B2GP-PLYP-D3(BJ)//ωB97X-D3(BJ) predicts that the gas-phase EI fragmentation BOF₂ + e⁻ → [BOF]⁺ + F + 2e⁻ (remark: not checked against measurements) has a thermochemical threshold energy at 0 K of 16.11 eV.
rev-vdW-DF2//r2SCAN+rVV10 predicts that the etch reaction Ir(s) + 2 HCl(g) + PMe3(g) → IrCl2(PMe3)(g) + H2(g) of Ir bulk (Fm-3m) (remark: only r2SCAN+rVV10 has a lab check's verdict) has an overall reaction energy per atom removed of 0.86 eV.
r2SCAN+rVV10 predicts that tetragonal (P42/nmc) ZrO₂ doped with 12.5 cation% Ge clustered on neighboring cation sites (supercell of Zr₂₈Ge₄O₆₄, σij = 0 for all components) has an effective coordination number of Ge of 4.7, a mean bond length of Ge of 1.845 Å, an effective coordination number of Zr of 6.4, a mean bond length of Zr of 2.141 Å, an effective coordination number of O of 2.9 and a mean bond length of O of 2.081 Å.
PBE0-D3(BJ) on r2SCAN+rVV10 geometries gives one Ar atom in AlN with an amorphous structure (diffusion bottleneck in one simulation cell, ring of 6 Al + 6 N, center 1.91 Å from the nearest unperturbed host atom, closest contact d(Ar–Al) = 2.25 Å) (remark: not checked against measurements; a learned potential made the glass; bonds of the glass change; a lower path may be missing; counted from a lower form of the glass) a barrier to diffusion (highest point of the easiest path through the glass, relative to the lowest site) of 4.31 eV.
DD-RSH-CAM predicts that B_Se in GeAsSe (Pnna) (remark: a charge may not be stable) has a transition level above valence band (-1/-3) of 2.27 eV and a transition level below conduction band (-1/-3) of 0.21 eV.
r2SCAN-D4//ωB97X-D3(BJ) predicts that the gas-phase dissociative electron attachment e⁻ + ZnCl(NMe2) → Zn(NMe2)⁻ + Cl (remark: not checked against measurements) has a thermochemical threshold energy at 0 K of 3.18 eV.
scalar-relativistic r2SCAN predicts that the Cu–Mo pair (neutral atoms, isolated) (lowest-energy spin-unrestricted solution found) has a net number of unpaired spins (1.3 Å apart) of 3, a net number of unpaired spins (1.4 Å apart) of 5, a net number of unpaired spins (1.5 Å apart) of 5, a net number of unpaired spins (1.6 Å apart) of 5, a net number of unpaired spins (1.8 Å apart) of 5 and a net number of unpaired spins (2 Å apart) of 5.
scalar-relativistic Hartree-Fock gives the K–Re pair (neutral atoms, isolated) (lowest electronic state found, head-on collision, vs. center-of-mass energy) (remark: not checked against measurements) a distance of closest approach (at 300 eV) of 0.848 Å, a distance of closest approach (at 1000 eV) of 0.610 Å and a distance of closest approach (at 3000 eV) of 0.432 Å.